LaRuCuSn2 [P4/nmm] / r²SCAN / mean atomic volume 21.9 Å^3/atom
Ga2AsP (0.7 µm, 5e15 cm⁻³ doping) / band-to-band tunnelling in the simulated diode, from HSE06-matched PBE bands (remark: an upper limit) / log10 of the tunneling current density at breakdown -20 A/cm²
TiP [Fm-3m], no spin / r²SCAN / formation enthalpy -1.22 eV atom⁻¹ [observed: TiP (hexagonal, P63/mmc): formation enthalpy = -283 kJ/mol (298 K)]
Be2 Se5 Zn3 [C2] / HSE06 / mean atomic volume 20.5 Å^3/atom
Y2Co2Ga [Immm] / r²SCAN / mean atomic volume 18.9 Å^3/atom
BaAs4O6Te [P6/mmm] / optB86b-vdW / calculated E_g 0.83 eV
tantalum oxide nitride [Pnma] / HSE06 / calculated E_g 3.24 eV [observed: TaON (P21/c): band gap = 2.4 eV]
Au2 Sn1 Zr1 [Fm-3m] / r²SCAN / mean atomic volume 20.0 Å^3/atom
Br1 F5 Y2 [P-3] / r²SCAN / total magnetic moment per atom 0.00 μ_B/atom
K7LiSc8Cl16F16 [Fmm2] / HSE06 / total magnetic moment per atom 0.00 μ_B/atom
zinc-doped GaP with a dopant concentration of 10^17.45 cm⁻³, annealed at 550 °C after growth at 550 °C, an anion share of 0.8 and a hydrogen partial pressure of 10^−1 bar / VASP (PBEsol) / common logarithm of the number of holes per cubic centimeter 17.40 / supersaturation in energy terms -0.574 eV
600 °C-grown Ge_(1−x)Si_x:Ga (x = 10%, Ga concentration 10^20.11 cm⁻³) / our DFT code (r2SCAN) (remark: an upper limit) / base-10 logarithm of the compensating charge per cubic centimeter 12
Ag1 Lu1 S2 [I41md] / r²SCAN / density ρ 6.85 g/cm^3 / energy above the convex hull of competing phases 22 meV per atom / atomisation energy per atom 4.77 eV atom⁻¹
Pd on Pd(100), at 710 K and 100 ML/s / PBE hop and exchange barriers with kinetic Monte Carlo / atoms exchanged into the seed 0.0 %
BaAg2As2 [I4/mmm], (103) surface / PBE / specific surface energy 0.31 J/m2
Al1 Zr3(111) slab [Pm-3m] / PBE / specific surface energy 1.70 J/m2
SmPdZn [P-62m] / r²SCAN / mean atomic volume 20.2 Å^3/atom
La2ThN3 [P-3m1], (01-12) surface / PBE / specific surface energy 0.73 J/m2
B1 O3 Tl1(10-14) slab [R-3c] / band alignment in G0W0 (on r2SCAN's bands) / ionization energy (G0W0) 8.22 eV / electron affinity χ at the G_0W_0 level 5.61 eV
As2 Sn1 Sr1 [I4/mcm] / PBEsol, harmonic / minimum PBEsol ω_opt at Γ (< 0 if imaginary) 56 1/cm / highest Γ-point phonon frequency without LO-TO splitting (PBEsol) 217 1/cm / minimum phonon wavenumber over wave vectors that double the unit cell (DFT-PBEsol, negative when imaginary) 38 1/cm / most negative phonon frequency (PBEsol, 0 if no imaginary modes) 0 1/cm / ω_max (PBEsol phonons) 217 1/cm / centroid of the PBEsol phonon density of states 124 1/cm
As1 Lu1 Pd1 [P-62m] / HSE06 / calculated E_g 0.00 eV
LuBi2O4I [P4/mmm] / r²SCAN / total magnetic moment per atom 0.00 μ_B/atom
La1 Y1(0001) slab [P63/mmc] / PBE / specific surface energy 0.84 J/m2
La2Co [Pnnm] / PBE / total magnetic moment per atom 0.00 μ_B/atom